Simulation summary

With DFT (r2SCAN), we obtain for Ti on W's site in WO3 [P21/c] (remark: this charge state isn't settled) a m$_{loc}$(Ti), q = +1, PAW-sphere projection of -0.03 μ_B.
Calculations on an O atom (bonded to 1 In and 2 Zn at 1.85 to 2.08 Å) in InGaZnO$_4$ in a low-density amorphous state at 4.75 g/cm³ (quenched structure 2, no defects) with DFT (r2SCAN) (remark: such values missed their lab check; a learned potential made the glass) yield a ¹⁷O quadrupole coupling constant (C_Q) of 5.76 MHz and an asymmetry η$_Q$ of the quadrupole coupling tensor of 0.37.
With DFT (r2SCAN), we obtain for YPdPb [P-62m, #189] (crystal structure from r2SCAN) an average Fermi velocity of 5.21 ×10⁵ m/s.
Calculations on an In atom (neighbours O at 2.13, 2.16, 2.17, 2.17 and 2.26 Å; nearest metal Zn at 2.91 Å; 2.03 Å from the defect) at an O vacancy (charge +1; the missing O was bonded to 1 In and 2 Ga; nearest metals Ga at 1.8 Å, In at 2.0 Å, Ga at 2.2 Å, Zn at 3.4 Å and In at 3.6 Å) in amorphous In-Ga-Zn oxide (In:Ga:Zn = 2:1:1) with HSE06 on r2SCAN geometries (remark: a learned potential made the glass; this form is never the stable one in HSE06) yield a s-channel spin population in the atom's projector augmented-wave sphere of 0.031 electrons, a n$_p$↑ − n$_p$↓ within the atomic PAW sphere of 0.028 electrons and an on-site d spin population (PAW sphere) of 0.011 electrons.
With DFT (LDA), we obtain for o-ZrO$_2$:Ge (Pca2₁, 6.25% of cations) with the dopants filling successive neighbouring cation planes stacked along [010] (Pbcm-mediated uniform switching, O displaced through the metal planes, Zr$_{30}$Ge$_2$O$_{64}$ supercell, no external stress) (remark: not checked against measurements) a polarisation switching barrier of 173.1 meV per formula unit, an energy of the polarization-reversed state with respect to the starting state, for a fixed dopant arrangement of 14.3 meV per formula unit and a spontaneous polarisation along c, taken as half the switched charge of 74.9 μC/cm².
Calculations on an H atom (neighbours Ga at 1.81 Å (which has 4 O), In at 1.87 Å (5 O); nearest O at 2.43 and 2.44 Å) at interstitial H (charge -1; as H on metal; nearest metals Ga at 1.8 Å, In at 1.9 Å, In at 2.7 Å, Ga at 2.9 Å and Ga at 3.4 Å) in amorphous oxide of In and Ga in the atomic ratio 1:2 with HSE06 on r2SCAN geometries (remark: such values missed their lab check, which had only other elements; a learned potential made the glass; usually not the lowest form at this charge) yield a C_Q (e²qQ/h) of ²H of 0.075 MHz and an asymmetry η$_Q$ of the quadrupole coupling tensor of 0.06.
With r2SCAN molecular dynamics, we obtain for a recoiling Al atom in AlN [P63mc] (wurtzite structure, bonded to 4 N, 192-atom cell at 0 K, kicked along [-0.51 0.89 -0.38 -1], 42° from pointing at a bonded neighbour, on a line that passes 0.5 Å from the N atom 4.3 Å ahead, one trajectory after a recoil of 51.4 eV) a distance between the recoiling atom and its original site 3.52 fs into the recoil of 0.67 Å, a distance between the recoiling atom and its original site 4.72 fs into the recoil of 0.88 Å, a distance between the recoiling atom and its original site 7.21 fs into the recoil of 1.30 Å, a distance between the recoiling atom and its original site 10.57 fs into the recoil of 1.82 Å, a distance between the recoiling atom and its original site 15.88 fs into the recoil of 2.53 Å and a distance between the recoiling atom and its original site 23.79 fs into the recoil of 3.40 Å.
Calculations on Ga in place of one Si atom 1.5 Å below the Si-terminated CoSi2(111) surface with rev-vdW-DF2 (remark: this method missed its lab check on pure metals; the thin clean slab is slightly more stable with its upper planes slid) yield a ΔE$_{sub}$ (Ga from GaH$_3$(g) − 3/2 H$_2$(g), Si to Si(s)) of -0.79 eV and an E$_{segr}$ from a like site at 6.1 Å depth to this site (negative if exothermic) of 0.06 eV.
With r2SCAN + Boltzmann transport with a constant mean free path, we obtain for TaReSi [P-62m, #189] (crystal structure from r2SCAN) (remark: this method missed its lab check; the mean Hall coefficient's sign depends on the scattering that is assumed; may not be converged; the bands' parts of the mean Hall coefficient nearly cancel, so unequal scattering could change even its sign) a weak-field ordinary Hall coefficient at 295 K with the magnetic field along the a axis of 0.962 ×10⁻¹⁰ m³/C, an ordinary weak-field Hall coefficient at 295 K with the field along the c axis (negative for electron-like carriers) of 0.053 ×10⁻¹⁰ m³/C and a direction-averaged ordinary low-field Hall coefficient R$_H$ at 295 K (negative for electrons) of 0.659 ×10⁻¹⁰ m³/C.
With transition-state theory on r2SCAN+rVV10, we obtain for a single Ru adatom on one pseudomorphic layer of Zn grown on Cu(100) (remark: not checked against measurements; the adatom is metastable, as it's lower once it enters or rearranges the surface; the adatom is partly embedded, or the surface buckles under it; functionals disagree on its spin; the added element's arrangement is assumed; the prefactor is assumed, and may be tenfold off) a Γ$_{ex}$ per path for adatom exchange with a surface atom at 25 °C of 110 s⁻¹, a Γ$_{ex}$ per path for adatom exchange with a surface atom at 100 °C of 21000 s⁻¹, a Γ$_{ex}$ per path for adatom exchange with a surface atom at 250 °C of 8.3e+06 s⁻¹ and a Γ$_{ex}$ per path for adatom exchange with a surface atom at 400 °C of 2.5e+08 s⁻¹.
Calculations on an O atom (bonded to 2 In and 2 Zn at 1.98 to 2.27 Å) in amorphous oxide with a metal composition of In:Ga:Zn = 3:1:2 (quenched structure 1, no defects) with r2SCAN with semicore states (remark: such values missed their lab check; a learned potential made the glass) yield a ¹⁷O quadrupole coupling constant (C_Q) of 2.94 MHz.
Calculations on an F atom (bonded to Ti of the surface) of reacted hexafluorobutadiene (split into C4F5 (on Ti) and F (on Ti)) on bare TiN(100) (coverage 0.86 per nm²) with RPBE ΔSCF on r2SCAN+rVV10 geometries (remark: not checked against measurements; other products may be lower) yield a F 1s core-electron binding energy (CEBE) shift vs. isolated C$_4$F$_6$ (F attached to C, 1.35 Å from the adjacent heavy atom), with the work function of the surface without adsorbate added of -7.06 eV.